Calculated properties

PBE+D3(BJ) gives W2Mo2Se7Te (P3m1) (+3% biaxial strain in the (0001) plane) a volume of 21 Å³ per atom.